Crystal  Space group  Case  Method  Remark  E_surf [J/m²]
orthorhombic BaTh4IrPt4(010) surface  No. 63  -  r2SCAN+rVV10  -  0.36
CuSbTe2  P63mc  (0001) surface  r2SCAN+rVV10  -  0.28
monoclinic LaCuS2(11-1) surface  No. 14  -  r2SCAN+rVV10  -  0.66
BaTh3Ir4  Pmmn  (001) surface  PBE  -  0.16
trigonal MgNi2GaGe(10-10) surface  No. 156  no spin  r2SCAN  -  1.29
LaNi2Si2  I4/mmm  (112) surface, no spin  r2SCAN+rVV10  -  1.66
orthorhombic BaCaSi(001) surface  No. 62  -  r2SCAN+rVV10  -  0.72
rock-salt HgO(331) surface  -  another cut  PBE  perhaps lowered by a distortion  0.10
orthorhombic MgCoGa2(010) surface  No. 62  no spin  r2SCAN  -  1.32
orthorhombic HfSnS3(100) surface  No. 62  -  r2SCAN+rVV10  -  0.33
tetragonal Pt5AgP(001) surface  No. 123  -  r2SCAN+rVV10  -  1.56
rhombohedral K2Pd3As(10-11) surface  No. 166  another cut  r2SCAN  -  0.54
hexagonal SrMo2N3(0001) surface  No. 187  another cut  r2SCAN+rVV10  -  3.19
tetragonal Pd6P(112) surface  No. 123  -  r2SCAN  -  1.37
orthorhombic LiCN(010) surface  No. 62  -  r2SCAN+rVV10  -  0.23
orthorhombic K3Au5In(110) surface  No. 74  -  r2SCAN+rVV10  -  0.67
monoclinic Cu2GeI4(10-1) surface  No. 10  -  optB86b-vdW  -  0.22
Heusler Ni2ZrAl(331) surface  -  no spin  r2SCAN  -  2.00
K5Ir4Zn2As6  I4/mmm  (001) surface  r2SCAN+rVV10  -  0.10
trigonal CoO2(0001) surface  No. 164  -  PBE  -  0.01
RbBaPt4  F-43m  (111) surface  PBE  -  0.69
TlTe  Fm-3m  (111) surface  PBE  -  0.20
3R-AgCoO2(01-12) surface  -  no spin  r2SCAN  -  1.24
orthorhombic BaBe2Se3(221) surface  No. 63  -  r2SCAN+rVV10  -  0.48